Calculated properties

| Crystal | Case | Theory | Remark | Reaction energy E_rxn, non-interacting separate adsorbates [eV] |
|---|---|---|---|---|
| surface reaction Rh(acetylacetonate)* + O* → Rh(CH3C(O)CHC(CH2)O)* + OH* on Rh(100) | acac: acetylacetonate | RPBE//rev-vdW-DF2 | this method puts whole depositions too far uphill | -0.41 |
| the reaction CH2C* → CH2* + C* on Al/Cu-terminated θ-CuAl2(101) | - | RPBE//rev-vdW-DF2 | not checked against measurements; the surface itself rearranges | 0.59 |
| dissociation of adsorbed N2H4 into NH2NH* and H* on Ru(0001) bearing 2.9 trimethylenemethane per nm² | 1.02 nm² cell, tmm: trimethylenemethane | RPBE//rev-vdW-DF2 | not checked against measurements | -0.47 |
| breakup of surface-bound HCOOH into adsorbed HCO and OH fragments on the (110) face of molybdenum already carrying 2.7 N(CH3)2 per square nanometer | lateral cell area: 1.12 nm² | optB88-vdW//rev-vdW-DF2 | not checked against measurements | -1.60 |